## indium(III) nitride (space group P63mc), I2-type BSF on (0001), ε_zz = −3% (z ∥ plane normal), enthalpy at the corresponding fixed σ_zz
r2SCAN meta-GGA results
remark: not checked against measurements
fault energy per unit area: 118 mJ/m²

## boron arsenide (space group F-43m), (111) intrinsic stacking fault, ε_xx = ε_yy = −2%, with x and y in the plane
PBEsol on r2SCAN geometries results
remark: not checked against measurements
fault energy per unit area: -13.4 mJ/m²

## gallium(III) phosphide (space group P63mc), IDB*-type inversion domain boundary on the (10-10) plane
PBEsol on r2SCAN geometries results
remark: not checked against measurements
fault energy per unit area: 240 mJ/m²

## intrinsic stacking fault (ISF) on (111) in random fcc Ir0.75Rh0.25, neglecting segregation
PBEsol on r2SCAN geometries results
remark: the same calculation in r2SCAN missed its lab check
γ_SF: 348 mJ/m²

## zirconium monocarbide (space group Fm-3m), (111) CTB centred on a cation layer
PBEsol on r2SCAN geometries results
remark: not checked against measurements
fault energy per unit area: 701 mJ/m²

## indium(III) phosphide (space group F-43m), anti-phase boundary on the (112) plane, laterally translated relative to the ideal structure, mean value for the two inequivalent boundaries
LDA on r2SCAN geometries results
remark: not checked against measurements; the two boundaries charge each other, so it depends on their spacing
fault energy per unit area: 598 mJ/m²

## intrinsic stacking fault (ISF) on (111) in random fcc Ag0.917Cu0.083, neglecting segregation
RPBE on r2SCAN geometries results
remark: the same calculation in r2SCAN missed its lab check
γ_SF: 12.3 mJ/m²

## ruthenium metal (space group Fm-3m), (111) intrinsic stacking fault, ε_zz = −3% (z ∥ plane normal), enthalpy at the corresponding fixed σ_zz
LDA on r2SCAN geometries results
remark: not checked against measurements
fault energy per unit area: -810 mJ/m²

## gallium(III) nitride (space group P63mc), IDB*-type inversion domain boundary on the (10-10) plane, ε_zz = −3% (z ∥ plane normal), enthalpy at the corresponding fixed σ_zz
HSE06 on r2SCAN geometries results
remark: not checked against measurements
fault energy per unit area: 354 mJ/m²

## vanadium (space group Im-3m), coherent (112) twin boundary, translated parallel to the fault from the ideal position, stretched 3% perpendicular to it at constant stress, mechanical work included
PBEsol on r2SCAN geometries results
remark: not checked against measurements
fault energy per unit area: 244 mJ/m²

## cadmium metal (space group P63/mmc), four-layer cubic inclusion on (0001), for the two interfaces together
r2SCAN meta-GGA results
remark: not checked against measurements
fault energy per unit area: 121 mJ/m²
unrelaxed fault energy: 121 mJ/m²

## rhenium (space group P63/mmc), (0001) I1 intrinsic stacking fault
r2SCAN meta-GGA results
remark: not checked against measurements
fault energy per unit area: 44.3 mJ/m²
unrelaxed fault energy: 54.5 mJ/m²

## ruthenium aluminide (space group Pm-3m), anti-phase boundary on the (112) plane, displacement vector 1/2[11-1], after lateral displacement from the ideal structure
PBEsol on r2SCAN geometries results
remark: the same calculation in r2SCAN missed its lab check
fault energy per unit area: 925 mJ/m²

## silicon (space group Fd-3m), four-layer ABAB-stacked (hexagonal) inclusion on (111), for the two interfaces together
HSE06 on r2SCAN geometries results
remark: not checked against measurements
fault energy per unit area: 117 mJ/m²

## palladium (space group Fm-3m), (111) intrinsic stacking fault
LDA on r2SCAN geometries results
fault energy per unit area: 182 mJ/m²

## carbon (space group Fd-3m), coherent (111) twin boundary
r2SCAN meta-GGA results
remark: not checked against measurements
fault energy per unit area: 122 mJ/m²
unrelaxed fault energy: 149 mJ/m²

## gallium antimonide (space group F-43m), anti-phase boundary on the (110) plane, ε_zz = +3% (z ∥ plane normal), enthalpy at the corresponding fixed σ_zz
LDA on r2SCAN geometries results
remark: not checked against measurements
fault energy per unit area: 172 mJ/m²

## CdS (space group P63mc), inversion domain boundary of the type IDB* on (10-10), after sliding sideways from the ideal structure, under 2% compressive biaxial strain in the plane
HSE06 on r2SCAN geometries results
remark: not checked against measurements
fault energy per unit area: 112 mJ/m²

## intrinsic stacking fault parallel to (111) in randomly alloyed cubic (zinc-blende) Cd0.917Zn0.083Te, neglecting segregation
HSE06 on r2SCAN geometries results
remark: the same calculation in r2SCAN missed its lab check
γ_SF: 9.8 mJ/m²

## aluminum nitride (space group P63mc), I2-type BSF on (0001), n = 10×10²⁰ cm⁻³
r2SCAN meta-GGA results
remark: not checked against measurements
fault energy per unit area: -37.2 mJ/m²

## metallic rhodium (space group Fm-3m), coherent (111) twin boundary
PBEsol on r2SCAN geometries results
remark: not checked against measurements
fault energy per unit area: 107 mJ/m²

## CdTe (space group F-43m), antiphase boundary on (110), after sliding sideways from the ideal structure, under 3% compressive strain along the plane's normal, counting the work against that constant stress
r2SCAN meta-GGA results
remark: not checked against measurements
fault energy per unit area: 1001 mJ/m²

## silicon carbide (space group P63mc), (0001) double Shockley stacking fault (6,2), 4H, Zhdanov sequence along the outward normal of the Si face
PBEsol on r2SCAN geometries results
remark: not checked against measurements
fault energy per unit area: 20.0 mJ/m²

## AlAs (space group F-43m), antiphase boundary on (110), after sliding sideways from the ideal structure, under 2% tensile biaxial strain in the plane
LDA on r2SCAN geometries results
remark: not checked against measurements
fault energy per unit area: 827 mJ/m²